Calculations on incoming O atom adsorbed on Rh(111) with 5.7 CO per nm² already on the surface (A = 1.57 nm²) with rev-vdW-DF2 yield a closest O(ads)–Rh(surf) contact of 1.98 Å.